DFT results

Calculations on W impurity in the Σ5 (001) twist GB of fcc Ir (areal solute density 1/0.74 nm⁻²) with DFT-r2SCAN (remark: this method missed its lab check) yield a segregation energy from a substitutional site in bulk Ir (negative if bound) (most stable site) of -0.21 eV.